DFT results

compound	case	functional	remark	segregation energy from its most stable site in bulk Cu (negative if bound) (most stable site) [eV]
grain-boundary N in fcc Cu (Σ13 symmetric tilt, plane (431), axis [1̄11])	1.02 solute atoms per nm²	PBEsol	the same calculation in r2SCAN missed its lab check	-0.77